First-principles data

Q: What does HSE06 give for hexagonal Au1 Ba1 In1 in P6̄m2?
A: The DOS near EF (about ±0.2 eV) is 0.548 states/eV per atom, the mean magnitude of the group velocity on the Fermi surface is 6.392 10⁵ m/s, the arithmetic mean of the Voigt and Reuss shear moduli is 14.67 GPa, the Young's modulus E in the Hill approximation is 39.00 GPa, the elastic modulus C11 is 71.18 GPa and the elastic modulus C12 is 45.17 GPa.

Task: estimate the HSE06 result for trigonal Hg4 O1 Te3 in P3m1.
Answer: DOS near EF (about ±0.2 eV) 0.065 states/eV per atom

Task: estimate the HSE12s result for tetragonal Ca1 In1 N1 Sr2 in P4/mmm.
Answer: DOS near EF (about ±0.2 eV) 0.719 states/eV per atom, arithmetic mean of the Voigt and Reuss shear moduli 28.99 GPa, Young's modulus E in the Hill approximation 71.15 GPa, elastic modulus C11 67.10 GPa, elastic modulus C12 29.38 GPa and elastic modulus C13 29.31 GPa

Q: What does r²SCAN give for orthorhombic Cu1 In1 Ni1 in Imma?
A: The DOS near EF (about ±0.2 eV) is 0.400 states/eV per atom, the unscreened plasma energy averaged over polarisation directions is 4.167 eV and the ⟨ρλ⟩ (orientational average) is 15.84 10⁻¹⁶ Ω m².